F at the Ir(111)/TiN(111) coincidence interface with Ti-terminated TiN, ground-state interstitial site, one solute per 1.02 nm² of interface, 16:13 surface-cell match, rotation angle 13.9°, TiN under 0.8% and 0.8% in-plane strain by r²SCAN (remark: not checked against measurements; an idealized interface, with no sites tried inside the TiN) -> segregation energy from a substitutional site in bulk Ir (negative if bound) -3.01 eV
molybdenum impurity at the CSL Σ5 (210)[001] symmetric tilt boundary in fcc iridium, solute replacing Ir at 1.8 Å from the GB plane, coverage of 1 atom per 0.83 nm² by r²SCAN (remark: this method missed its lab check) -> segregation energy from a substitutional site in bulk Ir (negative if bound) 0.14 eV
manganese at the coincidence-lattice interface of iridium (111) with the oxygen-terminated (0001) face of α-quartz SiO2, 1 solute per 0.83 nm², 13:4 surface unit cell match, twist angle 13.9°, SiO2 strain -0.4% and -0.4% by GGA-PBEsol (remark: not checked against measurements; an idealized interface, with no sites tried inside the SiO2; the partner has distorted; a lower, rearranged form isn't counted) -> segregation energy from a substitutional site in bulk Ir (negative if bound) (most stable site) -0.95 eV
P at the coincidence-site-lattice interface Ir(111)/bcc Ta(110), areal solute density 1/0.77 nm⁻², commensurate 6:5 surface cells, θ = 19.5°, ε(Ta) = 0.8%, -1.3% by r²SCAN (remark: not checked against measurements; an idealized interface, with no sites tried inside the Ta) -> segregation energy from a substitutional site in bulk Ir (negative if bound) (most stable site) -1.35 eV
P at the coincidence interface of Ir(111) with β-Si3N4(0001), substituting for Ir 0.3 Å from the interface plane, one solute atom per 1.60 nm², matched at 25:3 surface cells, rotated by 30°, Si3N4 strained by 3.2% and 3.2% by r²SCAN (remark: not checked against measurements; an idealized interface, with no sites tried inside the Si3N4) -> segregation energy from a substitutional site in bulk Ir (negative if bound) -2.14 eV
F-decorated coherent Ir(111)/Ru(0001) interface, replacing iridium 3.3 Å away from the interface, one solute atom every 0.77 nm², ruthenium strained 0.5% and 0.5% to fit a 1:1 ratio of surface cells at 0° rotation by r²SCAN (remark: not checked against measurements; an idealized interface, with no sites tried inside the Ru) -> segregation energy from a substitutional site in bulk Ir (negative if bound) -0.19 eV